DFT results

With LDA+SOC, we obtain for a (0001) film of HfTa2Nb2 (slab thickness of about 10 Å, surface indexed in the ordered cell) a density of states within about 0.2 eV of the Fermi level of 1.455 states/eV per atom.